carbon diselenide [#136] (at 4 GPa, started as P42/mnm) was studied in PBE0, where its calculated band gap equals 2.5 eV.

Within PET-OMAD-S (machine-learned potential), Hg3SSe2 [#156] is found to have an energy of formation of -0.2 eV/atom.

Within r2SCAN+D3(BJ), potassium pentaselenide [#12] (at 1 GPa) is found to have a calculated band gap of 1.0 eV.

O3-sodium cobalt oxide was studied in PBEsol, where its hole mass (harmonic mean over directions) equals 4.245 m_e.

PbCd2HgSe4 [#5] was studied in PBEsol, where its volume equals 31 Å³/atom.

Within HSE06, La2CrRu3P4 [#115] is found to have a net moment of 0.3 μB/atom.

Within HSE06, LaNiSi [#109] (on the lattice of SmNiSi) is found to have a density of states within about 0.2 eV of the Fermi level of 0.502 states/eV per atom.

Within PBEsol+DMFT, Na3CrH6 [#12] (-1.5% biaxial strain in the (001) plane, other dimensions held) is found to have a largest lasting moment of a d shell in the paramagnet of 3.277 μB and a largest instantaneous moment of a d shell of 3.455 μB.

Within PET-OMAD-S (machine-learned potential), Pt4AgPdSi2 [Cm] is found to have a lowest optical phonon at the zone centre (negative if imaginary) of 62.81 cm⁻¹.

Within HSE06, Sr2Pd3CuBi4 [P-4m2] (-1.6% uniaxial strain along [100]) is found to have a volume of 25 Å³/atom.

Within PBEsol, TaNbS5 [#129] is found to have a density of 4.115 g/cm³, a mean distance to the nearest neighbour of 2.251 Å, a lattice constant a of 8.473 Å, a lattice constant c of 4.880 Å and a mean distance from the S site to its first shell of neighbours of 2.329 Å.

TaWRuNi5 [Amm2] was studied in PBEsol (remark: without LO-TO splitting), where its top optical phonon equals 292 cm-1.